DFT results

At the Boltzmann equation in r²SCAN+rVV10 level, Ho2CdS4 [Fd-3m] shows a share of the lattice thermal conductivity that is tunnelling between modes at 300 K by the Boltzmann equation in r2SCAN of 3.20 %, a ratio of the best direction's lattice thermal conductivity to the worst's at 300 K by the Boltzmann equation in r2SCAN of 1.00, a lattice thermal conductivity in its worst direction at 300 K by the Boltzmann equation in r2SCAN of 5.98 W/(m K), a mean width of the phonons, as a share of their frequency, at 300 K by the Boltzmann equation in r2SCAN of 1.70 % and a mean lattice thermal conductivity in r2SCAN with dispersion forces at 300 K of 5.98 W/(m K).
According to r2SCAN, HfNbFe4(111) [F-43m] has a surface energy of 2.65 J/m².
According to a photodiode's simulation (drift-diffusion from r²SCAN and HSE06, with an input set by hand), NaCaBiF6 [P3] (wavelength: 355, thickness: 2000, diameter: 80, bias: 5, gap: HSE06, bands: semilocal, hole mobility: 0.5) (remark: with an input set by hand; for evenly absorbed light, since the calculation absorbs none) has a photodiode bandwidth of 0.08 GHz and a saturation current density of 53.7 A/cm².
At the G0W0 from r²SCAN, with spin-orbit coupling where it matters, averaged at 300 K, over all directions level, Mg2HgSe3 [Imm2] shows a mean hole mass by G0W0 of 0.817 mₑ.